Computed values

Task: estimate the AM05 result for vanadium indium oxide (VInO3) (space group R3c) (remark: doubtful: it includes the strain energy of another functional's geometry).
Answer: E_mix (ref. In2O3 and V2O3, both R-3c) 71.94 meV atom⁻¹